Relaxed structures from a DFT study of the reaction B2H6(g) → BH3* + BH3(g) (dissociative adsorption) at two neighbouring rebonded atoms at a step's foot (bare Si and bare Si) on otherwise H-covered Si(001)-2×1 with rebonded SB steps

They can include metastable forms and reference structures, such as a clean host or a free molecule. Learned potentials proposed many of the starting structures, and made any amorphous part.

A slab (B2H96Si204), relaxed in r2SCAN+rVV10 with the first 128 atoms held:
302
Lattice="15.3748 0 0 0 30.7495 0 0 0 25" pbc="T T F"
H 1.922 0.789 6
H 5.766 0.789 6
H 9.609 0.789 6
H 13.453 0.789 6
H 1.922 3.055 6
H 5.766 3.055 6
H 9.609 3.055 6
H 13.453 3.055 6
H 1.922 4.633 6
H 5.766 4.633 6
H 9.609 4.633 6
H 13.453 4.633 6
H 1.922 6.899 6
H 5.766 6.899 6
H 9.609 6.899 6
H 13.453 6.899 6
H 1.922 8.476 6
H 5.766 8.476 6
H 9.609 8.476 6
H 13.453 8.476 6
H 1.922 10.742 6
H 5.766 10.742 6
H 9.609 10.742 6
H 13.453 10.742 6
H 1.922 12.32 6
H 5.766 12.32 6
H 9.609 12.32 6
H 13.453 12.32 6
H 1.922 14.586 6
H 5.766 14.586 6
H 9.609 14.586 6
H 13.453 14.586 6
H 1.922 16.164 6
H 5.766 16.164 6
H 9.609 16.164 6
H 13.453 16.164 6
H 1.922 18.43 6
H 5.766 18.43 6
H 9.609 18.43 6
H 13.453 18.43 6
H 1.922 20.007 6
H 5.766 20.007 6
H 9.609 20.007 6
H 13.453 20.007 6
H 1.922 22.273 6
H 5.766 22.273 6
H 9.609 22.273 6
H 13.453 22.273 6
H 1.922 23.851 6
H 5.766 23.851 6
H 9.609 23.851 6
H 13.453 23.851 6
H 1.922 26.117 6
H 5.766 26.117 6
H 9.609 26.117 6
H 13.453 26.117 6
H 1.922 27.695 6
H 5.766 27.695 6
H 9.609 27.695 6
H 13.453 27.695 6
H 1.922 29.961 6
H 5.766 29.961 6
H 9.609 29.961 6
H 13.453 29.961 6
Si 1.922 1.922 6.968
Si 5.766 1.922 6.968
Si 9.609 1.922 6.968
Si 13.453 1.922 6.968
Si 1.922 5.766 6.968
Si 5.766 5.766 6.968
Si 9.609 5.766 6.968
Si 13.453 5.766 6.968
Si 1.922 9.609 6.968
Si 5.766 9.609 6.968
Si 9.609 9.609 6.968
Si 13.453 9.609 6.968
Si 1.922 13.453 6.968
Si 5.766 13.453 6.968
Si 9.609 13.453 6.968
Si 13.453 13.453 6.968
Si 1.922 17.297 6.968
Si 5.766 17.297 6.968
Si 9.609 17.297 6.968
Si 13.453 17.297 6.968
Si 1.922 21.14 6.968
Si 5.766 21.14 6.968
Si 9.609 21.14 6.968
Si 13.453 21.14 6.968
Si 1.922 24.984 6.968
Si 5.766 24.984 6.968
Si 9.609 24.984 6.968
Si 13.453 24.984 6.968
Si 1.922 28.828 6.968
Si 5.766 28.828 6.968
Si 9.609 28.828 6.968
Si 13.453 28.828 6.968
Si 0 1.922 8.327
Si 3.844 1.922 8.327
Si 7.687 1.922 8.327
Si 11.531 1.922 8.327
Si 0 5.766 8.327
Si 3.844 5.766 8.327
Si 7.687 5.766 8.327
Si 11.531 5.766 8.327
Si 0 9.609 8.327
Si 3.844 9.609 8.327
Si 7.687 9.609 8.327
Si 11.531 9.609 8.327
Si 0 13.453 8.327
Si 3.844 13.453 8.327
Si 7.687 13.453 8.327
Si 11.531 13.453 8.327
Si 0 17.297 8.327
Si 3.844 17.297 8.327
Si 7.687 17.297 8.327
Si 11.531 17.297 8.327
Si 0 21.14 8.327
Si 3.844 21.14 8.327
Si 7.687 21.14 8.327
Si 11.531 21.14 8.327
Si 0 24.984 8.327
Si 3.844 24.984 8.327
Si 7.687 24.984 8.327
Si 11.531 24.984 8.327
Si 0 28.828 8.327
Si 3.844 28.828 8.327
Si 7.687 28.828 8.327
Si 11.531 28.828 8.327
Si 0 3.844 9.63
Si 3.843 3.844 9.63
Si 7.688 3.844 9.63
Si 11.53 3.844 9.63
Si 3.862 11.527 9.613
Si 7.669 11.525 9.62
Si 11.548 11.525 9.62
Si 15.357 11.527 9.614
Si 3.863 26.911 9.616
Si 7.668 26.911 9.616
Si 11.551 26.911 9.616
Si 15.355 26.911 9.616
Si 3.868 15.381 9.668
Si 7.661 15.381 9.668
Si 11.557 15.381 9.668
Si 15.351 15.381 9.668
Si 3.877 19.218 9.711
Si 7.654 19.219 9.711
Si 11.564 19.219 9.711
Si 15.342 19.218 9.711
Si 3.868 23.057 9.669
Si 7.662 23.057 9.669
Si 11.556 23.057 9.669
Si 15.35 23.057 9.669
Si 0 7.717 9.793
Si 3.845 7.717 9.793
Si 7.684 7.717 9.793
Si 11.533 7.717 9.794
Si 3.845 30.719 9.794
Si 7.685 30.719 9.795
Si 11.533 30.719 9.794
Si 15.373 30.719 9.795
Si 1.922 3.843 10.944
Si 5.765 3.843 10.944
Si 9.609 3.843 10.946
Si 13.453 3.843 10.944
Si 1.922 11.497 10.867
Si 9.608 11.495 10.886
Si 1.922 26.94 10.869
Si 9.609 26.94 10.869
Si 5.765 11.579 10.956
Si 13.452 11.581 10.956
Si 1.922 15.381 10.953
Si 9.609 15.387 10.95
Si 1.922 19.218 11.006
Si 9.609 19.22 11.006
Si 1.922 23.056 10.953
Si 9.609 23.057 10.952
Si 5.765 26.857 10.958
Si 13.453 26.857 10.958
Si 5.764 15.43 11.072
Si 13.455 15.431 11.072
Si 5.765 23.009 11.073
Si 13.453 23.009 11.073
Si 9.608 7.75 11.233
Si 1.922 7.756 11.234
Si 5.764 7.773 11.241
Si 13.454 7.772 11.24
Si 5.765 19.219 11.174
Si 13.453 19.219 11.174
Si 1.922 30.679 11.234
Si 5.765 30.658 11.244
Si 9.61 30.679 11.234
Si 13.453 30.659 11.245
Si 1.922 13.393 12.16
Si 9.608 13.404 12.161
Si 1.922 25.043 12.161
Si 9.609 25.044 12.161
Si 5.759 13.472 12.335
Si 13.461 13.473 12.336
Si 1.922 17.269 12.304
Si 9.609 17.272 12.305
Si 1.922 21.168 12.304
Si 9.609 21.169 12.304
Si 5.766 24.967 12.338
Si 13.453 24.967 12.338
Si 1.922 2.009 12.428
Si 5.765 2.002 12.425
Si 9.61 2.009 12.429
Si 13.452 2.003 12.427
Si 1.922 5.677 12.428
Si 5.765 5.682 12.427
Si 9.607 5.675 12.434
Si 13.453 5.682 12.426
Si 1.923 9.848 12.522
Si 9.604 9.826 12.54
Si 1.922 28.588 12.525
Si 9.609 28.588 12.525
Si 5.762 9.87 12.551
Si 13.464 9.869 12.55
Si 5.765 17.273 12.556
Si 13.454 17.273 12.556
Si 5.765 21.165 12.556
Si 13.453 21.165 12.556
Si 5.765 28.557 12.559
Si 13.453 28.558 12.559
Si -0.001 2.638 13.642
Si 3.845 2.637 13.641
Si 7.685 2.635 13.64
Si 11.532 2.639 13.643
Si -0.001 5.049 13.642
Si 3.845 5.048 13.642
Si 7.683 5.045 13.646
Si 11.533 5.051 13.644
Si 0.065 13.132 13.568
Si 3.78 13.131 13.568
Si 7.746 13.15 13.56
Si 11.472 13.155 13.559
Si 0.062 25.303 13.567
Si 3.781 25.303 13.567
Si 7.75 25.304 13.567
Si 11.469 25.304 13.567
Si 0.027 10.633 13.734
Si 3.821 10.631 13.734
Si 7.701 10.649 13.698
Si 11.518 10.656 13.676
Si 0.024 27.802 13.736
Si 3.82 27.802 13.736
Si 7.711 27.802 13.736
Si 11.507 27.802 13.736
Si 0.116 17.181 13.804
Si 3.728 17.181 13.804
Si 7.803 17.184 13.804
Si 11.416 17.185 13.804
Si 0.116 21.256 13.804
Si 3.728 21.256 13.804
Si 7.803 21.258 13.803
Si 11.416 21.258 13.803
Si 0.712 15.067 14.901
Si 3.133 15.066 14.9
Si 8.398 15.073 14.904
Si 10.819 15.075 14.905
Si 0.712 23.37 14.901
Si 3.132 23.37 14.9
Si 8.399 23.371 14.901
Si 10.82 23.371 14.901
H 0 2.112 15.039
H 3.844 2.111 15.039
H 7.685 2.107 15.037
H 11.532 2.113 15.041
H -0.001 5.575 15.039
H 3.844 5.575 15.04
H 7.681 5.559 15.046
H 11.536 5.58 15.041
Si 0.715 19.219 14.981
Si 3.129 19.219 14.981
Si 8.402 19.222 14.981
Si 10.817 19.222 14.981
H 0.04 10.139 15.142
H 3.805 10.139 15.143
H 0.04 28.293 15.146
H 3.804 28.293 15.146
H 7.727 28.294 15.146
H 11.491 28.294 15.146
H 10.192 8.755 15.68
H 8.234 8.21 15.849
H 9.679 10.698 16.113
H 0.228 15.067 16.314
H 3.617 15.067 16.314
H 7.911 15.072 16.316
H 11.307 15.075 16.317
H 0.227 23.369 16.314
H 3.616 23.369 16.314
H 7.915 23.37 16.314
H 11.304 23.37 16.314
B 9.269 8.206 16.439
H 0.221 19.219 16.391
H 3.622 19.219 16.391
H 7.909 19.221 16.391
H 11.31 19.221 16.391
B 10.159 9.713 16.584
H 9.719 7.211 16.91
H 11.191 9.733 17.173
H 9.246 9.137 17.356

A slab (B2H96Si204), relaxed in r2SCAN+rVV10 with the first 128 atoms held:
302
Lattice="15.3748 0 0 0 30.7495 0 0 0 25" pbc="T T F"
H 1.922 0.789 6
H 5.766 0.789 6
H 9.609 0.789 6
H 13.453 0.789 6
H 1.922 3.055 6
H 5.766 3.055 6
H 9.609 3.055 6
H 13.453 3.055 6
H 1.922 4.633 6
H 5.766 4.633 6
H 9.609 4.633 6
H 13.453 4.633 6
H 1.922 6.899 6
H 5.766 6.899 6
H 9.609 6.899 6
H 13.453 6.899 6
H 1.922 8.476 6
H 5.766 8.476 6
H 9.609 8.476 6
H 13.453 8.476 6
H 1.922 10.742 6
H 5.766 10.742 6
H 9.609 10.742 6
H 13.453 10.742 6
H 1.922 12.32 6
H 5.766 12.32 6
H 9.609 12.32 6
H 13.453 12.32 6
H 1.922 14.586 6
H 5.766 14.586 6
H 9.609 14.586 6
H 13.453 14.586 6
H 1.922 16.164 6
H 5.766 16.164 6
H 9.609 16.164 6
H 13.453 16.164 6
H 1.922 18.43 6
H 5.766 18.43 6
H 9.609 18.43 6
H 13.453 18.43 6
H 1.922 20.007 6
H 5.766 20.007 6
H 9.609 20.007 6
H 13.453 20.007 6
H 1.922 22.273 6
H 5.766 22.273 6
H 9.609 22.273 6
H 13.453 22.273 6
H 1.922 23.851 6
H 5.766 23.851 6
H 9.609 23.851 6
H 13.453 23.851 6
H 1.922 26.117 6
H 5.766 26.117 6
H 9.609 26.117 6
H 13.453 26.117 6
H 1.922 27.695 6
H 5.766 27.695 6
H 9.609 27.695 6
H 13.453 27.695 6
H 1.922 29.961 6
H 5.766 29.961 6
H 9.609 29.961 6
H 13.453 29.961 6
Si 1.922 1.922 6.968
Si 5.766 1.922 6.968
Si 9.609 1.922 6.968
Si 13.453 1.922 6.968
Si 1.922 5.766 6.968
Si 5.766 5.766 6.968
Si 9.609 5.766 6.968
Si 13.453 5.766 6.968
Si 1.922 9.609 6.968
Si 5.766 9.609 6.968
Si 9.609 9.609 6.968
Si 13.453 9.609 6.968
Si 1.922 13.453 6.968
Si 5.766 13.453 6.968
Si 9.609 13.453 6.968
Si 13.453 13.453 6.968
Si 1.922 17.297 6.968
Si 5.766 17.297 6.968
Si 9.609 17.297 6.968
Si 13.453 17.297 6.968
Si 1.922 21.14 6.968
Si 5.766 21.14 6.968
Si 9.609 21.14 6.968
Si 13.453 21.14 6.968
Si 1.922 24.984 6.968
Si 5.766 24.984 6.968
Si 9.609 24.984 6.968
Si 13.453 24.984 6.968
Si 1.922 28.828 6.968
Si 5.766 28.828 6.968
Si 9.609 28.828 6.968
Si 13.453 28.828 6.968
Si 0 1.922 8.327
Si 3.844 1.922 8.327
Si 7.687 1.922 8.327
Si 11.531 1.922 8.327
Si 0 5.766 8.327
Si 3.844 5.766 8.327
Si 7.687 5.766 8.327
Si 11.531 5.766 8.327
Si 0 9.609 8.327
Si 3.844 9.609 8.327
Si 7.687 9.609 8.327
Si 11.531 9.609 8.327
Si 0 13.453 8.327
Si 3.844 13.453 8.327
Si 7.687 13.453 8.327
Si 11.531 13.453 8.327
Si 0 17.297 8.327
Si 3.844 17.297 8.327
Si 7.687 17.297 8.327
Si 11.531 17.297 8.327
Si 0 21.14 8.327
Si 3.844 21.14 8.327
Si 7.687 21.14 8.327
Si 11.531 21.14 8.327
Si 0 24.984 8.327
Si 3.844 24.984 8.327
Si 7.687 24.984 8.327
Si 11.531 24.984 8.327
Si 0 28.828 8.327
Si 3.844 28.828 8.327
Si 7.687 28.828 8.327
Si 11.531 28.828 8.327
Si 0 3.844 9.63
Si 3.843 3.843 9.629
Si 7.688 3.843 9.63
Si 11.53 3.844 9.63
Si 3.863 11.527 9.614
Si 7.671 11.525 9.621
Si 11.547 11.525 9.62
Si 15.357 11.526 9.615
Si 3.863 26.911 9.616
Si 7.668 26.911 9.616
Si 11.551 26.911 9.616
Si 15.355 26.911 9.616
Si 3.867 15.381 9.667
Si 7.662 15.381 9.668
Si 11.558 15.381 9.668
Si 15.351 15.381 9.668
Si 3.876 19.219 9.711
Si 7.654 19.219 9.71
Si 11.564 19.219 9.71
Si 15.342 19.219 9.71
Si 3.868 23.057 9.669
Si 7.662 23.057 9.669
Si 11.556 23.057 9.669
Si 15.35 23.057 9.669
Si 0 7.717 9.794
Si 3.845 7.717 9.793
Si 7.686 7.717 9.794
Si 11.532 7.717 9.795
Si 3.845 30.718 9.794
Si 7.685 30.719 9.794
Si 11.533 30.719 9.794
Si 15.373 30.719 9.794
Si 1.922 3.843 10.944
Si 5.765 3.841 10.943
Si 9.609 3.844 10.946
Si 13.452 3.843 10.945
Si 1.924 11.497 10.868
Si 9.609 11.493 10.888
Si 9.611 15.388 10.95
Si 1.922 26.94 10.869
Si 9.609 26.94 10.869
Si 5.767 11.579 10.957
Si 13.451 11.579 10.957
Si 1.922 15.381 10.954
Si 1.922 19.219 11.006
Si 9.609 19.221 11.005
Si 1.922 23.056 10.953
Si 9.609 23.057 10.952
Si 5.765 26.857 10.957
Si 13.453 26.857 10.958
Si 5.763 15.432 11.07
Si 13.455 15.43 11.072
Si 5.765 23.009 11.073
Si 13.453 23.009 11.073
Si 1.923 7.756 11.234
Si 5.766 7.773 11.242
Si 9.608 7.751 11.237
Si 13.454 7.773 11.242
Si 5.765 19.22 11.174
Si 13.453 19.219 11.174
Si 1.922 30.679 11.234
Si 5.764 30.657 11.243
Si 9.61 30.678 11.233
Si 13.453 30.659 11.245
Si 1.923 13.393 12.161
Si 9.612 13.404 12.158
Si 1.922 25.043 12.161
Si 9.609 25.044 12.161
Si 5.757 13.474 12.333
Si 13.46 13.472 12.336
Si 1.922 17.269 12.304
Si 9.61 17.273 12.304
Si 1.922 21.168 12.304
Si 9.609 21.17 12.304
Si 5.766 24.967 12.338
Si 13.453 24.967 12.338
Si 1.922 2.009 12.428
Si 5.764 2 12.423
Si 9.61 2.007 12.427
Si 13.452 2.003 12.426
Si 1.922 5.676 12.429
Si 5.766 5.68 12.426
Si 9.607 5.674 12.435
Si 13.452 5.682 12.428
Si 1.924 9.848 12.525
Si 9.61 9.826 12.544
Si 1.922 28.588 12.525
Si 9.609 28.588 12.525
Si 5.763 9.871 12.554
Si 13.461 9.87 12.554
Si 5.765 17.274 12.556
Si 13.454 17.274 12.556
Si 5.765 21.166 12.556
Si 13.453 21.165 12.556
Si 5.765 28.557 12.559
Si 13.453 28.558 12.559
Si 3.845 2.635 13.641
Si 7.684 2.63 13.637
Si 11.532 2.636 13.642
Si 15.373 2.637 13.641
Si 3.846 5.047 13.642
Si 7.683 5.039 13.643
Si 11.532 5.048 13.646
Si 15.373 5.048 13.642
Si 0.065 13.132 13.569
Si 3.78 13.133 13.569
Si 7.747 13.159 13.552
Si 11.472 13.151 13.56
Si 0.062 25.303 13.567
Si 3.781 25.303 13.567
Si 7.75 25.304 13.567
Si 11.469 25.304 13.567
Si 0.027 10.632 13.735
Si 3.822 10.633 13.736
Si 11.517 10.648 13.693
Si 7.707 10.663 13.685
Si 0.024 27.802 13.736
Si 3.82 27.802 13.736
Si 7.711 27.803 13.736
Si 11.507 27.803 13.736
Si 0.116 17.181 13.804
Si 3.728 17.181 13.804
Si 7.803 17.187 13.803
Si 11.416 17.186 13.804
Si 0.116 21.256 13.804
Si 3.728 21.257 13.804
Si 7.803 21.259 13.803
Si 11.416 21.259 13.803
Si 0.712 15.067 14.901
Si 3.132 15.068 14.901
Si 8.399 15.077 14.902
Si 10.82 15.076 14.903
Si 0.712 23.37 14.9
Si 3.132 23.37 14.9
Si 8.399 23.372 14.901
Si 10.82 23.372 14.901
H -0.001 2.111 15.039
H 3.844 2.108 15.038
H 7.685 2.101 15.034
H 11.532 2.106 15.038
H 0 5.573 15.04
H 3.847 5.572 15.04
H 7.678 5.55 15.044
H 11.533 5.573 15.044
Si 0.715 19.219 14.981
Si 3.129 19.219 14.981
Si 8.402 19.223 14.981
Si 10.817 19.223 14.981
H 9.338 7.72 15.093
H 0.04 10.141 15.144
H 3.813 10.141 15.146
H 0.04 28.293 15.146
H 3.804 28.293 15.146
H 7.727 28.294 15.146
H 11.491 28.294 15.146
B 9.206 8.393 16.068
H 7.935 8.68 16.225
H 9.86 9.372 16.24
H 0.227 15.068 16.314
H 3.616 15.07 16.315
H 7.911 15.07 16.314
H 11.306 15.074 16.315
H 0.227 23.369 16.314
H 3.616 23.369 16.314
H 7.915 23.371 16.314
H 11.304 23.371 16.314
H 0.221 19.219 16.391
H 3.623 19.219 16.391
H 7.908 19.222 16.39
H 11.31 19.222 16.391
H 7.39 6.95 17.147
H 9.314 7.611 17.123
B 8.051 7.926 17.299
H 7.947 8.612 18.263

A slab (BH93Si204), relaxed in r2SCAN+rVV10 with the first 128 atoms held:
298
Lattice="15.3748 0 0 0 30.7495 0 0 0 25" pbc="T T F"
H 1.922 0.789 6
H 5.766 0.789 6
H 9.609 0.789 6
H 13.453 0.789 6
H 1.922 3.055 6
H 5.766 3.055 6
H 9.609 3.055 6
H 13.453 3.055 6
H 1.922 4.633 6
H 5.766 4.633 6
H 9.609 4.633 6
H 13.453 4.633 6
H 1.922 6.899 6
H 5.766 6.899 6
H 9.609 6.899 6
H 13.453 6.899 6
H 1.922 8.476 6
H 5.766 8.476 6
H 9.609 8.476 6
H 13.453 8.476 6
H 1.922 10.742 6
H 5.766 10.742 6
H 9.609 10.742 6
H 13.453 10.742 6
H 1.922 12.32 6
H 5.766 12.32 6
H 9.609 12.32 6
H 13.453 12.32 6
H 1.922 14.586 6
H 5.766 14.586 6
H 9.609 14.586 6
H 13.453 14.586 6
H 1.922 16.164 6
H 5.766 16.164 6
H 9.609 16.164 6
H 13.453 16.164 6
H 1.922 18.43 6
H 5.766 18.43 6
H 9.609 18.43 6
H 13.453 18.43 6
H 1.922 20.007 6
H 5.766 20.007 6
H 9.609 20.007 6
H 13.453 20.007 6
H 1.922 22.273 6
H 5.766 22.273 6
H 9.609 22.273 6
H 13.453 22.273 6
H 1.922 23.851 6
H 5.766 23.851 6
H 9.609 23.851 6
H 13.453 23.851 6
H 1.922 26.117 6
H 5.766 26.117 6
H 9.609 26.117 6
H 13.453 26.117 6
H 1.922 27.695 6
H 5.766 27.695 6
H 9.609 27.695 6
H 13.453 27.695 6
H 1.922 29.961 6
H 5.766 29.961 6
H 9.609 29.961 6
H 13.453 29.961 6
Si 1.922 1.922 6.968
Si 5.766 1.922 6.968
Si 9.609 1.922 6.968
Si 13.453 1.922 6.968
Si 1.922 5.766 6.968
Si 5.766 5.766 6.968
Si 9.609 5.766 6.968
Si 13.453 5.766 6.968
Si 1.922 9.609 6.968
Si 5.766 9.609 6.968
Si 9.609 9.609 6.968
Si 13.453 9.609 6.968
Si 1.922 13.453 6.968
Si 5.766 13.453 6.968
Si 9.609 13.453 6.968
Si 13.453 13.453 6.968
Si 1.922 17.297 6.968
Si 5.766 17.297 6.968
Si 9.609 17.297 6.968
Si 13.453 17.297 6.968
Si 1.922 21.14 6.968
Si 5.766 21.14 6.968
Si 9.609 21.14 6.968
Si 13.453 21.14 6.968
Si 1.922 24.984 6.968
Si 5.766 24.984 6.968
Si 9.609 24.984 6.968
Si 13.453 24.984 6.968
Si 1.922 28.828 6.968
Si 5.766 28.828 6.968
Si 9.609 28.828 6.968
Si 13.453 28.828 6.968
Si 0 1.922 8.327
Si 3.844 1.922 8.327
Si 7.687 1.922 8.327
Si 11.531 1.922 8.327
Si 0 5.766 8.327
Si 3.844 5.766 8.327
Si 7.687 5.766 8.327
Si 11.531 5.766 8.327
Si 0 9.609 8.327
Si 3.844 9.609 8.327
Si 7.687 9.609 8.327
Si 11.531 9.609 8.327
Si 0 13.453 8.327
Si 3.844 13.453 8.327
Si 7.687 13.453 8.327
Si 11.531 13.453 8.327
Si 0 17.297 8.327
Si 3.844 17.297 8.327
Si 7.687 17.297 8.327
Si 11.531 17.297 8.327
Si 0 21.14 8.327
Si 3.844 21.14 8.327
Si 7.687 21.14 8.327
Si 11.531 21.14 8.327
Si 0 24.984 8.327
Si 3.844 24.984 8.327
Si 7.687 24.984 8.327
Si 11.531 24.984 8.327
Si 0 28.828 8.327
Si 3.844 28.828 8.327
Si 7.687 28.828 8.327
Si 11.531 28.828 8.327
Si 0.001 3.844 9.63
Si 3.846 3.844 9.63
Si 7.69 3.844 9.631
Si 11.532 3.844 9.63
Si 3.847 11.531 9.604
Si 7.668 11.523 9.625
Si 11.517 11.519 9.638
Si 15.35 11.529 9.608
Si 3.863 26.911 9.616
Si 7.668 26.911 9.616
Si 11.551 26.911 9.615
Si 15.355 26.911 9.616
Si 3.867 15.382 9.667
Si 7.663 15.381 9.669
Si 11.555 15.38 9.669
Si 15.35 15.381 9.667
Si 3.877 19.219 9.711
Si 7.654 19.219 9.711
Si 11.564 19.219 9.71
Si 15.342 19.219 9.71
Si 3.869 23.057 9.669
Si 7.663 23.057 9.669
Si 11.556 23.057 9.668
Si 15.35 23.057 9.669
Si 0.005 7.716 9.791
Si 3.851 7.717 9.794
Si 7.696 7.717 9.793
Si 11.541 7.714 9.787
Si -0.001 30.719 9.794
Si 3.846 30.719 9.794
Si 7.686 30.719 9.794
Si 11.534 30.719 9.794
Si 1.924 3.844 10.944
Si 5.768 3.847 10.946
Si 9.611 3.842 10.946
Si 13.454 3.844 10.944
Si 1.913 11.5 10.866
Si 9.577 11.465 10.941
Si 5.747 11.601 10.931
Si 13.448 11.589 10.941
Si 1.922 26.941 10.869
Si 9.609 26.94 10.869
Si 1.921 15.385 10.951
Si 9.609 15.376 10.956
Si 1.922 19.221 11.006
Si 9.61 19.218 11.005
Si 1.922 23.057 10.953
Si 9.609 23.056 10.952
Si 5.766 26.858 10.958
Si 13.453 26.858 10.957
Si 5.763 15.44 11.068
Si 13.454 15.433 11.071
Si 5.766 23.011 11.072
Si 13.453 23.01 11.072
Si 9.627 7.745 11.228
Si 1.927 7.757 11.233
Si 5.775 7.773 11.239
Si 13.462 7.774 11.236
Si 5.765 19.223 11.174
Si 13.453 19.221 11.174
Si 1.922 30.68 11.234
Si 5.766 30.66 11.244
Si 9.61 30.679 11.234
Si 13.454 30.66 11.245
Si 1.917 13.397 12.157
Si 9.604 13.393 12.179
Si 1.922 25.044 12.161
Si 9.61 25.043 12.161
Si 5.752 13.484 12.328
Si 13.453 13.475 12.331
Si 1.921 17.272 12.303
Si 9.61 17.269 12.304
Si 1.922 21.17 12.304
Si 9.61 21.168 12.303
Si 5.766 24.968 12.338
Si 13.453 24.968 12.338
Si 1.924 2.011 12.428
Si 5.767 2.004 12.425
Si 9.611 2.008 12.429
Si 13.455 2.004 12.426
Si 1.925 5.678 12.428
Si 5.772 5.685 12.433
Si 9.613 5.674 12.432
Si 13.455 5.684 12.426
Si 1.929 9.85 12.52
Si 5.754 9.896 12.505
Si 13.484 9.883 12.525
Si 1.922 28.589 12.525
Si 9.61 28.588 12.524
Si 9.643 9.772 12.604
Si 5.764 17.279 12.557
Si 13.453 17.276 12.555
Si 5.765 21.168 12.556
Si 13.453 21.167 12.555
Si 5.766 28.559 12.559
Si 13.453 28.558 12.559
Si 0 2.639 13.641
Si 3.848 2.639 13.641
Si 7.688 2.636 13.64
Si 11.535 2.638 13.642
Si 7.691 5.047 13.648
Si 11.536 5.05 13.644
Si 0.001 5.05 13.641
Si 3.848 5.051 13.643
Si 0.061 13.136 13.564
Si 3.776 13.14 13.562
Si 11.475 13.138 13.569
Si 7.729 13.172 13.576
Si 0.063 25.304 13.567
Si 3.781 25.305 13.567
Si 7.75 25.305 13.567
Si 11.469 25.305 13.567
Si 0.034 10.638 13.727
Si 3.828 10.642 13.721
Si 11.575 10.637 13.732
Si 0.024 27.803 13.736
Si 3.82 27.803 13.736
Si 7.712 27.804 13.736
Si 11.508 27.803 13.736
Si 7.578 10.714 13.789
Si 0.115 17.183 13.803
Si 3.727 17.184 13.804
Si 7.803 17.194 13.804
Si 11.416 17.185 13.804
Si 0.116 21.258 13.804
Si 3.728 21.259 13.804
Si 7.803 21.262 13.803
Si 11.416 21.259 13.803
H 8.265 8.265 14.513
B 8.624 9.395 14.71
Si 0.709 15.069 14.899
Si 3.13 15.07 14.899
Si 8.398 15.092 14.912
Si 10.822 15.073 14.904
Si 0.711 23.371 14.901
Si 3.132 23.372 14.901
Si 8.4 23.374 14.901
Si 10.82 23.372 14.9
H 0.001 2.113 15.039
H 3.846 2.113 15.039
H 7.687 2.106 15.037
H 11.535 2.11 15.039
H 0.002 5.576 15.039
H 3.844 5.575 15.041
H 7.69 5.559 15.049
H 11.537 5.575 15.042
Si 0.714 19.221 14.981
Si 3.128 19.221 14.981
Si 8.403 19.228 14.981
Si 10.817 19.223 14.981
H 0.032 10.141 15.135
H 3.83 10.144 15.128
H 11.676 10.176 15.142
H 0.04 28.294 15.146
H 3.804 28.294 15.146
H 7.728 28.294 15.145
H 11.492 28.294 15.146
H 9.466 9.629 15.516
H 0.225 15.068 16.312
H 3.615 15.067 16.312
H 7.916 15.091 16.326
H 11.304 15.076 16.318
H 0.227 23.37 16.314
H 3.616 23.371 16.314
H 7.915 23.371 16.314
H 11.305 23.37 16.313
H 0.22 19.22 16.39
H 3.622 19.22 16.391
H 7.908 19.224 16.39
H 11.311 19.222 16.39
